Calculated properties

Formula & Symmetry & Method & Formation enthalpy [eV/atom] & expt. \\
\hline
CsScInF7 & Pmma & r²SCAN & -3.47 & - \\
K2Zn3O4 & C2/c & r2SCAN+rVV10 & -1.62 & - \\
rhombohedral Br1 Ca2 P1 & R-3m, #166 & r²SCAN & -1.81 & - \\
Y2NiRhI & P-6m2 & r2SCAN+rVV10 & -0.85 & - \\
trigonal Cu3 K1 S2 & P-3m1, #164 & r²SCAN & -0.60 & - \\
tetragonal Ba1 Ga2 Ir2 & I4/mmm, #139 & r²SCAN & -0.58 & - \\
ThPt & Cmcm & r²SCAN & -1.31 & - \\
tetragonal H1 Li1 Pd1 & P4/mmm, #123 & PBEsol & -0.42 & - \\
cubic perovskite RbPaO3 & - & r²SCAN & -3.37 & - \\
cubic Mg2 Th1 & Fd-3m, #227 & r²SCAN & 0.00 & Mg2 Th1 (phase not stated): formation enthalpy -7.5 kcal/mol (298 K) \\
monoclinic Ga7 Li7 Mg2 O16 & P2/m, #10 & r²SCAN & -2.27 & - \\
monoclinic Ga1 Ge1 O5 Y1 & C2/c, #15 & r²SCAN & -2.56 & - \\
tetragonal B4 Co4 La1 & P4_2/n, #86 & r²SCAN & -0.36 & - \\
cubic Ca1 Ni1 & Pm-3m, #221 & r²SCAN & 0.12 & - \\
tetragonal Ba1 La1 Si1 & P4/nmm, #129 & PBE & -0.38 & - \\
rhombohedral Br1 Ge1 I1 & R-3m, #166 & HSE06+D3 & -0.43 & - \\